{"compound": "InGaZnO4 quenched into the amorphous state at 3 K ps⁻¹", "system": "In atom (with a share of the trapped electrons; neighbours O at 2.17, 2.20 and 2.31 Å; nearest metal In at 3.01 Å; 1.66 Å from the defect) at an O vacancy (charge 0; the missing O was bonded to 3 In; nearest metals In at 1.7 Å, In at 2.1 Å, In at 2.4 Å, Ga at 2.9 Å and Ga at 3.5 Å)", "method": "LAK ΔSCF on r2SCAN geometries", "remark": "not checked against measurements; a learned potential made the glass", "core-electron binding energy shift ΔCEBE of In 3d from the In mean in the defect-free film [eV]": -0.13}